| crystal | space group | case | functional | remark | result | experimental value |
|---|---|---|---|---|---|---|
| niobium monosulfide (NbS) | No. 187 | (21-31)-oriented surface | r²SCAN | - | γ_surf 1.05 J m⁻² | - |
| Li2HfTaIrPtGa2 | No. 160 | - | HSE06 | - | calculated E_gap 1.98 eV | - |
| Mg3N | No. 167 | - | GGA-PBEsol | - | atomic volume 18.1 Å^3/atom | - |
| potassium superoxide (KO2) | No. 64 | - | HSE06+D3 | - | calculated Eg (direct) 2.48 eV; density ρ 2.20 g cm⁻³; ΔE vs. competing phases -108 meV atom⁻¹ | KO2 (tetragonal, I4/mmm): density 2.14 g/cm³ (298 K) |
| Na5Ba2Te2 | No. 129 | - | r²SCAN | - | net magnetic moment μ 0.00 μB per atom | - |
| V2Mo (001) | No. 139 | - | r²SCAN | - | work function φ 3.71 eV | - |
| HgTiO3 | R-3 | - | HSE06 | - | calculated Eg (direct) 3.04 eV; density ρ 8.01 g cm⁻³; ΔE vs. competing phases 68 meV atom⁻¹ | - |
| BaIn4Se7 | No. 31 | temperature: 300 | HSE06 | - | κph at 300 K along the most thermally conductive direction, from the BTE at the HSE06 level 0.75 W m⁻¹ K⁻¹; average isotopically pure lattice thermal conductivity at 300 K (BTE, HSE06) 0.56 W m⁻¹ K⁻¹; Γ_4ph/Γ_total of heat-carrying modes (300 K, BTE, HSE06) 17.9 %; Λ50 at 300 K (phonon BTE, HSE06) 17.7 nm; HSE06 lattice thermal conductivity in the a direction at 300 K from the phonon BTE 0.39 W m⁻¹ K⁻¹; κ_lat along the b axis at 300 K from the phonon Boltzmann equation in HSE06 0.75 W m⁻¹ K⁻¹ | - |
| GeSi2O6 | No. 5 | - | r²SCAN | - | calculated E_gap 5.58 eV | - |
| CaHfV2O8 | No. 82 | - | r²SCAN | - | E_f -3.05 eV/atom | - |
| Cr4Ga | No. 166 | temperature: 300, mass of: Ga, mass: 27.0 | Boltzmann equation in r2SCAN, with Ga's mass set to 27 | without scattering by spins | r2SCAN lattice thermal conductivity κ_lat in the b direction at 300 K from the Boltzmann transport equation with one element's mass altered 35.53 W m⁻¹ K⁻¹; c-axis lattice thermal conductivity at 300 K from the Boltzmann transport equation in r2SCAN with the atomic mass of one element altered 34.76 W m⁻¹ K⁻¹ | - |
| BaYbHf2O6 | No. 31 | temperature: 300, mass of: Yb, mass: 40.0 | Boltzmann equation in r2SCAN, with Yb's mass set to 40 | - | off-diagonal share of the phonon thermal conductivity at 300 K from r2SCAN Boltzmann transport with one atomic species assigned a different mass 12.55 %; four-phonon contribution to the total scattering rate of heat-carrying phonons at 300 K with one element's mass modified (BTE, r2SCAN) 4.6 %; mean free path above which phonons carry half of the heat at 300 K (Boltzmann transport equation, r²SCAN, altered mass for one element) 28.9 nm; a-axis lattice thermal conductivity κ_lat at 300 K with mass substitution on one element (r2SCAN, phonon BTE) 3.93 W m⁻¹ K⁻¹; r2SCAN lattice thermal conductivity κ_lat in the b direction at 300 K from the Boltzmann transport equation with one element's mass altered 3.87 W m⁻¹ K⁻¹; c-axis lattice thermal conductivity at 300 K from the Boltzmann transport equation in r2SCAN with the atomic mass of one element altered 4.14 W m⁻¹ K⁻¹ | - |
| Ra2Hf2Si3O12 | No. 198 | - | r²SCAN | - | density ρ 6.49 g cm⁻³; cohesive energy 6.74 eV/atom | - |
| W3Si4O8S6 | P-62m | temperature: 300 | Boltzmann equation in r2SCAN+rVV10 | - | direction-averaged lattice thermal conductivity κL at 300 K from dispersion-corrected r2SCAN 52.8 W m⁻¹ K⁻¹; mean relative spectral width of the phonon modes at 300 K from Boltzmann transport theory at the r²SCAN level 0.52 %; wave-like tunneling fraction of the lattice thermal conductivity at 300 K from the Boltzmann transport equation with r2SCAN 1.46 % | - |
| ordered Ge0.5Si0.5 | No. 187 | - | HSE06 | - | net magnetic moment μ 0.00 μB per atom | - |
| gallium vanadate (GaVO4) | No. 2 | - | HSE06 | - | calculated E_gap 4.70 eV | - |
| RbB4N4 | P-3m1 | - | r2SCAN+rVV10 | - | density ρ 1.89 g cm⁻³; ΔE vs. competing phases 26 meV atom⁻¹; cohesive energy 6.25 eV/atom; Fermi-level density of states 0.09 per eV per atom | - |
| K5Cu7O6 | No. 71 | - | HSE06 | - | calculated E_gap 2.29 eV | - |
| Ag2HgNi2O6 | C2/m | temperature: 300 | Boltzmann equation in PET-MAD, on a structure that the potential relaxed and DFT didn't | - | proportion of lattice thermal conductivity due to interband phonon tunnelling at 300 K (Boltzmann transport, machine-learned interatomic potential) 1.86 %; relative weight of the four-phonon channel in the scattering of phonons that carry heat, from MLIP-based Boltzmann transport at 300 K 8.4 %; phonon mean free path at 50% cumulative lattice thermal conductivity at 300 K (BTE, machine-learning potential) 28.5 nm; phonon thermal conductivity along a at 300 K from the BTE with MLIP force constants 12.46 W m⁻¹ K⁻¹; lattice thermal conductivity along the b axis at 300 K from the Boltzmann transport equation with a machine-learning potential 9.24 W m⁻¹ K⁻¹; MLIP-based BTE lattice thermal conductivity along c at 300 K 17.12 W m⁻¹ K⁻¹ | - |
| cupric oxide (CuO) | No. 127 | temperature: 300 | Boltzmann equation in PET-OMat, on a structure that the potential relaxed and DFT didn't | - | proportion of lattice thermal conductivity due to interband phonon tunnelling at 300 K (Boltzmann transport, machine-learned interatomic potential) 2.97 %; relative weight of the four-phonon channel in the scattering of phonons that carry heat, from MLIP-based Boltzmann transport at 300 K 7.9 %; phonon mean free path at 50% cumulative lattice thermal conductivity at 300 K (BTE, machine-learning potential) 25.9 nm; phonon thermal conductivity along a at 300 K from the BTE with MLIP force constants 9.11 W m⁻¹ K⁻¹; lattice thermal conductivity along the b axis at 300 K from the Boltzmann transport equation with a machine-learning potential 9.11 W m⁻¹ K⁻¹; MLIP-based BTE lattice thermal conductivity along c at 300 K 19.86 W m⁻¹ K⁻¹ | CuO (C2/c): thermal conductivity 17.6 W/(m K) (300 K), thermal conductivity 13.5 W/(m K) (298 K) |
| Ba3HfSn2S9 | No. 194 | - | r²SCAN | - | calculated Eg (direct) 0.62 eV | - |
| Pd2P3S | No. 4 | - | r2SCAN+rVV10 | - | density ρ 5.81 g cm⁻³; ΔE vs. competing phases 74 meV atom⁻¹; cohesive energy 4.19 eV/atom; Fermi-level density of states 0.35 per eV per atom | - |
| BaTb2S4 | No. 62 | - | r2SCAN+rVV10 | - | density ρ 5.40 g cm⁻³; ΔE vs. competing phases -61 meV atom⁻¹ | density 5.32 g/cm³ (CaFe2O4 type, X-ray density) |
| Sr3PbSeS3 | P4/mmm | - | HSE06 | - | calculated E_gap 1.61 eV | - |